triclinic La4Zr3O12 in P1, No. 1, interstitial O (O_i)
functional: DFT-HSE06
remark: further charges may be stable
transition level above valence band (0/-2): 1.54 eV
transition level below conduction band (0/-2): 3.93 eV

Sr2V0.25Ru0.75O4 in I4/mmm, No. 139, randomly mixed alloy
functional: r²SCAN+U
remark: One of its two starts of the spins gave no result, and may have been far lower, so its energies are only upper limits
mixing energy: 1.7 meV/atom
interaction parameter: 0.062 eV per shared site
net spin moment: 0.00 μB/atom
density: 5.73 g/cm³
volume above Vegard's law: -0.5 %

orthorhombic Li7Ge2 in Cmmm, No. 65, (010) slab, top layer Ge, then Li
functional: DFT-r2SCAN
work function: 3.21 eV

MgO in Fm-3m, interstitial H next to interstitial H
functional: DFT-HSE06
transition level above valence band (+2/0): 3.48 eV
transition level below conduction band (+2/0): 3.06 eV
transition level above valence band (0/-2): 6.06 eV
transition level below conduction band (0/-2): 0.48 eV